KLaSi(CN2)4 in P2_12_12, No. 18 / r²SCAN+rVV10 / energy of the self-trapped hole level above the valence band maximum 1.27 eV / self-trapping energy E_ST of a hole 0.46 eV
Pd13Sn2 in P-1, No. 2 / DFT (r2SCAN) / ρ 11.61 g/cm^3 / energy relative to competing phases -5 meV atom⁻¹ / E_coh per atom 4.28 eV atom⁻¹ / N(E_F) 0.76 per eV per atom
Ti7SiO16 in Pc / the study of doping limits (r²SCAN, against HSE06's band edges) / E_C − E_F at the n-type doping limit -0.31 eV / p-type Fermi level limit above E_v 1.76 eV
Ca3In2Ge3O12(100) in Ia-3d, No. 230 / DFT (r2SCAN) (remark: may be polar) / E_surf 1.64 J m-2
ZnGaAsS in R3m, No. 160, against: water / G0W0@r²SCAN / calculated electronic energy gap E_g in the G0W0 approximation 1.72 eV
SnTeS in P2_1/c, No. 14 / G0W0 with spin-orbit coupling / calculated energy gap 1.85 eV
ScMgGa2 in Amm2 / DFT (r2SCAN) / G-modulus 38 GPa / Young's modulus (Y) 97 GPa
Li2IrIn in F-43m, No. 216, neutral indium vacancy / DFT (PBEsol) / net magnetic moment of the vacancy supercell relative to the pristine supercell 0.00 μ_B